GGA-PBEsol run on Au in C2/m, Cu substituting for Au (site 2 of 2), 1 in 27 (remark: doubtful) finished: density of states N(E) averaged over approximately EF ± 0.4 eV = 0.251 states/eV per atom
HSE run on cubic MgRhNiIn in F-43m, (110) surface plane, thickness t = 6.6 Å (remark: doubtful: it includes the strain energy of another functional's geometry) finished: surface formation energy = 1.35 J m⁻²
PET-OMat-S (machine-learned potential) run on rhombohedral CdZn3Se2Te2 in R3m finished: elastic stiffness coefficient c44 = 17.28 GPa, Poisson's ratio (Hill) = 0.302, vL (polycrystal) = 3.660 km s⁻¹, polycrystalline shear wave velocity = 1.948 km s⁻¹, Debye temperature ΘD from the average sound velocity = 213.1 K
PET-OMat-S (machine-learned potential) run on monoclinic InGa6P3NSb3 in Cm finished: Hill-averaged shear modulus GH = 33.21 GPa, VRH Young's modulus = 83.49 GPa, highest Γ-point phonon frequency of the simulation cell = 506.9 1/cm, Poisson's ratio (Hill) = 0.257, vL (polycrystal) = 4.461 km s⁻¹, polycrystalline shear wave velocity = 2.551 km s⁻¹
GGA-PBEsol run on rhombohedral Ta4Mo3 in R3m, Nb_Mo defect (next to 1 Mo and 7 Ta), substituted fraction x = 1/12 finished: density of states N(E) averaged over approximately EF ± 0.4 eV = 0.851 states/eV per atom
HSE run on trigonal Co7NiCu4 in P3m1, Pd_Co defect (site 4 of 7), x_Pd = 14.3% (remark: doubtful: the cell isn't fully relaxed) finished: density of states N(E) averaged over approximately EF ± 0.4 eV = 0.369 states/eV per atom, electron spin polarization in an energy window around EF = -37.28 %, net spin magnetisation per cell = 13.31 μB, largest single-site spin moment (m_max) = 2.200 μB
HSE run on SrRuSi2, (010) film, about 8 Å thick (on the ordered crystal's own axes), with Fe for the outermost Ru finished: calculated VBM–CBM gap = 0.00 eV
r²SCAN run on tetragonal BZrN2Cl in I-4m2, (100) surface plane, thickness t = 7.8 Å finished: average nearest-neighbour interatomic distance = 1.733 Å, film thickness measured between the outermost atomic centers = 6.378 Å, minimum interatomic distance = 1.305 Å
r²SCAN+D4 run on rhombohedral Al4B3P3As4 in R3m, v_As^{0} defect (site 3 of 4), 56-atom simulation cell, with respect to the elemental phases (remark: doubtful: it includes the strain energy of another functional's geometry) finished: formation energy = 2.83 eV
WC run on Zr2CuZn6, (0001) film, thickness ≈ 11 Å, indices referred to the ordered cell, Hg substituted for the outermost Zn finished: density of states N(E) averaged over approximately EF ± 0.2 eV = 0.698 states/eV per atom
r²SCAN+rVV10 run on orthorhombic CoPd2Ni5 in Immm, (001) surface plane, thickness t = 7.5 Å (remark: doubtful: it includes the strain energy of another functional's geometry) finished: surface formation energy = 2.48 J m⁻²
AM05 run on rhombohedral KSr2InBr6 in R3, v_Sr^{0} defect (site 1 of 2), 30-atom simulation cell, with respect to the elemental phases (remark: doubtful: it includes the strain energy of another functional's geometry) finished: formation energy = 4.41 eV